DFT results

PET-OMAD-S (machine-learned potential) run on AlGa3PN2As (Pm) finished: formation enthalpy = -0.4 eV per atom
PET-MAD-S 1.6 (machine-learned potential) run on AlY4Cl5 (C2/m) finished: shear modulus (VRH average) = 16.44 GPa, VRH Young's modulus = 41.06 GPa, ν (Hill average) = 0.248, longitudinal sound speed in the polycrystalline material = 3.810 km s⁻¹, transverse wave speed c_T in a polycrystalline solid = 2.204 km s⁻¹, elastic Debye temperature θ_D = 241.4 K
PET-OMat-S (machine-learned potential) run on Zn2WMoN4 (P-6m2) finished: atomic volume = 10 A^3/atom
hybrid DFT (HSE06) run on CuNi2Zr(100) slab (I4/mmm), 3.8 Å thick film (remark: doubtful: it includes the strain energy of another functional's geometry) finished: surface energy = 2.0 J m⁻²
r²SCAN+SOC run on L11 PtCu (R-3m), Li substituting for Pt, 1 in 16 finished: D(E) averaged from about 0.4 eV below to about 0.4 eV above E_F = 0.470 states/eV per atom
OFR2 run on MnNi3 (P63/mmc), Fe substituting for Mn, 1 in 6 (remark: doubtful: it includes the strain energy of another functional's geometry) finished: substitutional energy = 0.0 eV
DFT-PBEsol run on Co3Hf2Si4 (P21/c), neutral Va_Co (6-fold site), supercell size: 36 atoms, reference: pure elements finished: formation energy = 2.1 eV
hybrid DFT (HSE06) run on SrCdNi6O8 (Pm-3) (remark: doubtful) finished: calculated bandgap energy = 1.8 eV